1. melt-quenched amorphous InGaZnO4 (quench rate 3 K/ps), Ga atom (bonded to 4 O at 1.83 to 1.88 Å) (the higher in coupling of 2 such), defect-free quenched configuration #8: HSE06 on r2SCAN geometries (remark: such values missed their lab check; a learned potential made the glass) quadrupole coupling C_Q of ⁷¹Ga 12.4 MHz